Computed values

| crystal | symmetry | functional | remark | electron effective mass m* [m₀] |
|---|---|---|---|---|
| InSb3STe2Se3 | Cm | r2SCAN+D3(BJ) | doubtful: the gap is so narrow that the bands may be inverted | 0.18 |